## ordered Mg<sub>0.5</sub>Cd<sub>0.5</sub>O (Pna2<sub>1</sub>), temperature: 900, bands: hse06, carriers: electrons, doping: 19
phonons at Γ and the response to a field (r2SCAN) results
ε<sub>static</sub> as supplied to AMSET: 7.7
effective energy of the polar optical phonons: 64 meV

## Te<sub>2</sub>Ti<sub>3</sub> (I4/mmm)
r2SCAN+D4 results
formation energy from the elements: -0.6 eV/atom

## AgAlCd<sub>2</sub>S<sub>4</sub> (I-42m)
DFT-HSE06 results
volume per atom: 23 Å³/atom

## Ca<sub>4</sub>O<sub>5</sub>Zn (I4)
DFT-r2SCAN results
net magnetic moment μ: 0.0 μ_B/atom

## weberite-type La<sub>3</sub>O<sub>7</sub>Ta
r2SCANh results
formation energy from the elements: -3.7 eV/atom

## CdCuF<sub>4</sub> (I4/mcm)
r2SCAN+U results
formation energy from the elements: -2.2 eV/atom

## Ba<sub>3</sub>Bi<sub>2</sub>O<sub>9</sub>Pb (C2/m)
G₀W₀@r2SCAN results
G0W0 band narrowing at the Fermi level (r2SCAN starting point): -11 %
G0W0 occupied bandwidth (r2SCAN starting point): 9.11 eV
quasiparticle residue Z<sub>F</sub> at the Fermi surface in G₀W₀ starting from r2SCAN: 0.683

## IrOsSc<sub>2</sub> (Fm-3m), (111)-oriented surface
DFT-r2SCAN results
surface energy: 2.4 J/m2

## Pb3CdSe4 (R-3m), temperature: 600, bands: hse06
Boltzmann transport at a constant relaxation time (r2SCAN's bands fitted to HSE06's, with spin-orbit coupling) results
undoped Seebeck coefficient at 600 K: -42 μV K⁻¹

## Zn(N3)2 (P21/c)
r2SCAN+rVV10 results
volume per atom: 13 Å³/atom

## Cs2SnTe2Se (C2/m)
r2SCAN+rVV10 results
D<sub>calc</sub>: 4.50 g/cm³
E<sub>compound</sub> − E<sub>competing</sub> phases: 4 meV atom⁻¹
energy of cohesion: 3.08 eV/atom

## K2Hf2S5 (C2/c)
r2SCAN+rVV10 results
volume per atom: 26 Å³/atom

## AuTl<sub>8</sub> (I4/mmm), (310)-oriented surface
DFT-r2SCAN results
surface energy: 0.3 J/m2

## AlIn<sub>2</sub>P<sub>3</sub> (I-4m2)
Boltzmann equation in r2SCAN results
proportion of κ<sub>L</sub> due to wave-like phonon tunnelling at room temperature (Boltzmann equation, r2SCAN): 0.24 %
r2SCAN Boltzmann-transport lattice thermal conductivity anisotropy (highest/lowest direction) at room temperature: 1.45
lattice thermal conductivity along the least conductive direction at room temperature (BTE, r2SCAN): 26.49 W m⁻¹ K⁻¹
average phonon linewidth-to-frequency ratio at room temperature from the Boltzmann transport equation with r2SCAN: 0.48 %
average lattice thermal conductivity at room temperature from the Boltzmann transport equation with r2SCAN: 34.37 W m⁻¹ K⁻¹

## Ba<sub>4</sub>Fe<sub>2</sub>O<sub>11</sub>Y<sub>2</sub> (Pmc2<sub>1</sub>)
r2SCAN+U results
theoretical band gap: 0.7 eV

## ClN<sub>2</sub>Rb<sub>2</sub> (C2/m)
vdW-DF3-opt2 results
volume per atom: 26 Å³/atom

## NaSb<sub>3</sub>Zn<sub>4</sub> (P6<sub>3</sub>/mmc), (11-23)-oriented surface
r2SCAN+rVV10 results
surface energy: 0.5 J/m2

## C<sub>3</sub>Lu<sub>2</sub>N<sub>6</sub> (R-3c)
DFT-HSE06 results
theoretical band gap: 5.4 eV

## tetragonal P<sub>2</sub>Zn
DFT-HSE06 results
HSE06 conduction-band complexity factor: 2.9
smallest principal electron effective mass (HSE06): 0.83 m₀
largest principal electron effective mass (HSE06): 0.85 m₀
minimum vertical separation between the two lowest conduction bands near the CBM (HSE06): 0.08 eV
assured n-type complexity factor calculated with the HSE06 hybrid functional: 2.9
assured conduction-band density of states effective mass at the HSE06 level: 1.73 m₀

## In<sub>2</sub>SSe<sub>2</sub> (I4<sub>1</sub>md)
DFT-HSE06 results
formation energy from the elements: -0.6 eV/atom

## N<sub>2</sub>SrTi (P4/nmm)
DFT-r2SCAN results
bulk modulus: 131 GPa

## BaCoF<sub>6</sub>K (F-43m)
r2SCAN+U results
electronic dielectric constant: 2.40
min. optical phonon freq. (Γ point): 86 cm^-1
ω<sub>max</sub>(Γ) with LO–TO splitting: 626 cm^-1

## Bi<sub>3</sub>Ca<sub>3</sub>Rh<sub>2</sub> (Cmcm)
Meep, on r2SCAN+rVV10 results
image contrast of the mask's dense lines: 95.0 %
mask-induced best-focus difference between two pitches: 7.4 nm

## RuZr<sub>4</sub> (I4/m)
r2SCAN, from the Fermi surface results
⟨ω<sub>p</sub>⟩: 4.18 eV

## BiLa<sub>3</sub>O<sub>6</sub> (Cmcm), temperature: 300
DFT-HSE06 results
maximum directional lattice thermal conductivity κ<sub>lat</sub> at room temperature (BTE with HSE06 force constants): 5.36 W m⁻¹ K⁻¹
average isotopically pure lattice thermal conductivity at room temperature (BTE, HSE06): 3.81 W m⁻¹ K⁻¹
fraction of the scattering of heat-carrying phonons arising from four-phonon (4ph) processes in an HSE06 Boltzmann transport calculation at room temperature: 4.4 %
mean free path above which phonons carry half of the heat at room temperature (Boltzmann transport, HSE06): 46.5 nm
phonon thermal conductivity along a at room temperature from the BTE with HSE06 force constants: 3.67 W m⁻¹ K⁻¹
bb component of the lattice thermal conductivity tensor at room temperature (BTE with HSE06 force constants): 2.39 W m⁻¹ K⁻¹

## HfLiNO (I4<sub>1</sub>md)
DFT-r2SCAN results
formation energy from the elements: -2.4 eV/atom

## Pd<sub>5</sub>Sr<sub>4</sub>Zn<sub>3</sub> (P-6m2), (11-28)-oriented surface
DFT-r2SCAN results
E<sub>vac</sub> − E<sub>F</sub>: 3.1 eV

## corundum-type Ga<sub>2</sub>O<sub>3</sub>
HSE06 with independent particles results
Abbe number from the HSE06 band structure: 51.2
electronic dielectric constant ε<sub>∞</sub> (HSE06, IPA): 3.56
linear absorption coefficient at a wavelength of 193 nm from HSE06 hybrid-functional bands: 14.28 per μm
experiment: electronic permittivity 3.69 (α, corundum)

## BaCu<sub>2</sub>O<sub>10</sub>PtSr<sub>2</sub>Y<sub>2</sub> (Cm)
Boltzmann equation in r2SCAN+U results
coherence fraction κ<sub>C</sub>/κ<sub>L</sub> at room temperature (r2SCAN+U, BTE): 21.75 %
mean phonon Γ/ω at room temperature (r2SCAN+U BTE): 3.39 %

## Ag<sub>2</sub>CdSiTe<sub>4</sub> (I-4), temperature: 300
r2SCAN+rVV10 results
κ<sub>L</sub> along c at room temperature (r2SCAN-BTE): 0.72 W m⁻¹ K⁻¹

## Ca<sub>2</sub>LaN<sub>2</sub> (R-3m)
DFT-PBEsol results
D<sub>calc</sub>: 3.80 g/cm³
E<sub>compound</sub> − E<sub>competing</sub> phases: 22 meV atom⁻¹
N(E<sub>F</sub>): 0.19 per eV per atom

## α-GeS
Boltzmann equation in r2SCAN+rVV10 results
proportion of κ<sub>L</sub> due to wave-like phonon tunnelling at room temperature (Boltzmann equation, r2SCAN): 3.00 %
r2SCAN Boltzmann-transport lattice thermal conductivity anisotropy (highest/lowest direction) at room temperature: 5.81
lattice thermal conductivity along the least conductive direction at room temperature (BTE, r2SCAN): 1.90 W m⁻¹ K⁻¹
average phonon linewidth-to-frequency ratio at room temperature from the Boltzmann transport equation with r2SCAN: 1.20 %
average lattice thermal conductivity at room temperature from the Boltzmann transport equation with r2SCAN: 5.74 W m⁻¹ K⁻¹
experiment: thermal conductivity 2 W/(m K) (single crystal, 298 K, approximate)